## ordered Ga<sub>0.25</sub>Al<sub>0.75</sub>N(210) surface (P-43m)
DFT (r2SCAN) results
E<sub>surf</sub>: 3.45 J/m^2